Calculated properties

## ScCu4Cd in F-43m, +1.2% biaxial strain in the (110) plane
DFT-PBEsol results
mean density of states in a window of roughly ±0.2 eV centred on EF: 0.505 states/eV per atom
E_strain: 3.026 meV per atom
avg. in-plane stress (+ = tension): 2.806 GPa

## CsK3Ag2Sb2 in Pm
DFT-HSE06 results
average nearest-neighbor distance around K (CN = 15): 4.024 angstrom
average nearest-neighbor distance around Cs (CN = 15): 4.020 angstrom

## ZnAgSr2 in No. 225
revTPSS results
formation enthalpy: -0.1 eV/atom

## AlInN2 in No. 166, at a pressure of 10 GPa
SCAN results
cell volume per atom: 10 Å³/atom

## Sn2InAg in No. 123
AM05 results
mean density of states in a window of roughly ±0.2 eV centred on EF: 0.391 states/eV per atom
avg. Fermi velocity vF: 9.614 10⁵ m/s

## Ga3WHf2 in No. 166
DFT-PBEsol results
remark: without LO-TO splitting
highest optical phonon frequency at Γ: 325 cm^-1

## vacancy-ordered double perovskite PbCs2Cl6 in No. 225
B3PW91 results
calculated band gap: 2.8 eV

## GaTa8 in No. 139
MS0 results
cell volume per atom: 17 Å³/atom

## Nb3C2 in P4/mbm, on the lattice of Nb3B2
optB88-vdW results
mean density of states in a window of roughly ±0.2 eV centred on EF: 0.490 states/eV per atom

## GaCo2Ge in No. 225, ε_biax = +3% in the (001) plane
DFT-PBEsol results
cell volume per atom: 12 Å³/atom

## Ag3Pt5 in No. 65
DFT-r2SCAN results
min. optical phonon freq. at Γ (imag. as negative): 74.75 cm^-1

## Mg3HgS2Te2 in No. 8
DFT-HSE06 results
formation enthalpy: -1.0 eV/atom